A Ga atom (bonded to 4 O; 3.53 Å from the defect) at interstitial H (charge +1; as a hydroxyl; nearest metals In at 2.6 Å, In at 2.6 Å, Zn at 2.8 Å, In at 2.8 Å and Zn at 3.0 Å) in amorphous InGaZnO4 of low density (4.75 g/cm³) was studied in DFT-r2SCAN (remark: not checked against measurements; a learned potential made the glass; without the cell's charged background, about 0.2 eV higher per unit of positive charge; with the core hole its sign may differ), where its Ga 1s XPS binding energy shift (initial-state approximation) referenced to the mean of all Ga sites in the defect-free film equals -0.39 eV and its initial-state gallium 1s core-electron binding energy minus that of the same atom without the defect equals 0.15 eV.

Within DFT-r2SCAN, a Ga atom (neighbours O at 1.79, 1.85, 1.90 and 1.93 Å; nearest metal Ga at 2.71 Å; 3.42 Å from the defect) at an O vacancy (charge +2; the missing O was bonded to 3 Ga; nearest metals Ga at 1.8 Å, Ga at 2.2 Å, Ga at 2.4 Å, Ga at 2.4 Å and Ga at 3.2 Å) in amorphous Ga2O3 (remark: not checked against measurements; a learned potential made the glass; includes a lasting rearrangement of the glass; without the cell's charged background, about 0.2 eV higher per unit of positive charge; with the core hole its sign may differ) is found to have a Ga 1s XPS binding energy shift (initial-state approximation) referenced to the mean of all Ga sites in the defect-free film of 0.42 eV and an initial-state gallium 1s core-electron binding energy minus that of the same atom without the defect of 0.36 eV.

A Ga atom (bonded to 4 O; 3.19 Å from the defect) at an O vacancy (charge +2; the missing O was bonded to 1 In and 2 Ga; nearest metals Ga at 2.3 Å, In at 2.3 Å, Ga at 2.8 Å, Ga at 3.2 Å and Ga at 3.2 Å) in amorphous In-Ga-Zn oxide (In:Ga:Zn = 1:3:2) was studied in DFT-r2SCAN (remark: not checked against measurements; a learned potential made the glass; without the cell's charged background, about 0.2 eV higher per unit of positive charge; with the core hole its sign may differ), where its Ga 1s XPS binding energy shift (initial-state approximation) referenced to the mean of all Ga sites in the defect-free film equals 0.32 eV and its initial-state gallium 1s core-electron binding energy minus that of the same atom without the defect equals 0.11 eV.